Computed values

When Cu4OS in P-43m (-1% uniaxial strain along [111]) is calculated with PBE (remark: doubtful), the σ (uniaxial, tension positive) is 0.056 GPa.

When GaCuBr4 in C2/m (-1% uniaxial strain along [010]) is calculated with PBE+D3(BJ) (remark: doubtful), the σ (uniaxial, tension positive) is -0.547 GPa.